With DFT (r2SCAN), we obtain for the (100) facet of Pd₄Au₄Ag (space group I4/mmm) (16.9 Å thick) an E_vac − EF of 5.0 eV.
With PBEsol+D3(BJ), we obtain for As-site Si (site 2 of 5) in InAl₅As₅Sb (space group Pm) (substitution level 1/20) (remark: doubtful: it includes the strain energy of another functional's geometry) a substitution energy of 1.6 eV.
Calculations on a neutral S-on-Pd antisite in PdGeS (space group Pca21) (24-atom cell, from the pure elements) with DFT-LDA (remark: doubtful: it includes the strain energy of another functional's geometry) yield a formation enthalpy of 1.0 eV.
With DFT (r2SCAN), we obtain for Se-site As (next to 4 Cd) in Cd₃Hg₃S₄Se₂ (space group P3m1) (substitution level 1/6) (remark: doubtful: the moment doesn't fit the electron count, so bands are partly filled on this k-mesh) a net spin magnetic moment per cell of 0.556 Bohr magnetons and a largest single-site spin moment (m_max) of 0.110 Bohr magnetons.
Calculations on Mg₆PSe₅ (space group R3m) (well-separated dopants) with DFT (PBEsol) yield a net spin magnetic moment per cell of 2 Bohr magnetons, a largest single-site spin moment (m_max) of 0.423 Bohr magnetons and an E_int of the pair (< 0 for attraction) of -0.049 eV.
Calculations on the (110) facet of TaPd (space group P4/mmm) (5.9 Å thick) with DFT-LDA yield an E_vac − EF of 4.6 eV.
With DFT (r2SCAN), we obtain for neutral O in an interstitial position in La₇YCo₃ (space group P3) (33-atom cell, chemical potentials of the pure elements) (remark: doubtful: this method may have relaxed the cell to another structure than the given one) a formation enthalpy of -5.7 eV.
With DFT (r2SCAN), we obtain for Ru-site W (next to 2 Al, 2 Rh, 4 Ru and 6 Ti) in Ti₂Ru₃RhAl₂ (space group Pmm2) (substitution level 1/12) a substitution energy of 2.6 eV.
Calculations on a neutral Ti-on-Pd antisite in TiPtPd (space group Pnma) (24-atom cell, chemical potentials of the pure elements) with DFT (r2SCAN) yield a formation enthalpy of 0.4 eV.
With r2SCAN+D3(BJ), we obtain for a neutral Br vacancy in Rb₂VCl₅Br (space group I4mm) (periodic cell with 36 atoms) (remark: doubtful: the run may have ended in a false, metastable or unconverged electronic or spin state) an average DOS within approximately ±0.4 eV of the Fermi level of 0.271 states/eV per atom and a largest single-site spin moment (m_max) of 1.381 Bohr magnetons.
Calculations on the (101) surface of Ca3W2N6 (space group I4/mmm) (7.6 Å film) with hybrid DFT (HSE06) (remark: doubtful: it includes the strain energy of another functional's geometry) yield a γ_surf of 0.9 J/m².
With r2SCAN+D3(BJ)-ATM, we obtain for a neutral O vacancy (site 1 of 2) in ZnAl₂SnO₆ (space group R3) (40-atom cell, chemical potentials of the pure elements) a formation enthalpy of 5.9 eV.
Calculations on the (100) facet of Cs₂SbOF₅ (space group I4mm) (9.5 Å thick) with r2SCAN+D3(BJ) yield an ionisation energy of 6.3 eV.
With PBEsol+D3(BJ), we obtain for AuAgTe4 (space group P2/c) a theoretical electronic gap between occupied and empty levels of 0.000 eV.
Calculations on the (001) facet of MgFe₄Sn₆ (space group I4̄2m) (9.5 Å thick) with HISS (remark: doubtful) yield a spin polarization ratio near the Fermi energy of -12.22 %.
With r2SCAN+SOC, we obtain for B-site Pb (4-fold site) in MgB₄ (space group Pnma) (substitution level 1/32) a substitution energy of 6.3 eV.